Simulation summary

Ca2Ge3O8 (C2/m) was studied in r2SCAN meta-GGA (remark: without LO-TO splitting), where its highest zone-center phonon equals 705 cm-1.
hexagonal ScAl₃C₃ (P6₃/mmc) was studied in HSE06 hybrid DFT (remark: without LO-TO splitting), where its highest zone-center phonon equals 841 cm-1.
LiHgI3 (Cmc21) was studied in r2SCAN+rVV10 (remark: without LO-TO splitting), where its highest zone-center phonon equals 224 cm-1.
Within r2SCAN+U, monoclinic CaLaCrTiO₆ (P2₁) (remark: without LO-TO splitting) is found to have a highest zone-center phonon of 783 cm-1.
hexagonal BaCa₂Y₆O₁₂ (P-6) was studied in PBE0 (remark: without LO-TO splitting), where its highest zone-center phonon equals 625 cm-1.
Within r2SCANh, tetragonal MgCdZn₂S₄ (I-42m) (remark: without LO-TO splitting) is found to have a highest zone-center phonon of 373 cm-1.
Within r2SCAN+U, monoclinic Li₄CuNi₃(PO₄)₄ (Pm) (remark: without LO-TO splitting) is found to have a highest zone-center phonon of 1129 cm-1.
Within r2SCANh, rhombohedral CaHf(BO₃)₂ (R-3) (remark: without LO-TO splitting) is found to have a highest zone-center phonon of 1264 cm-1.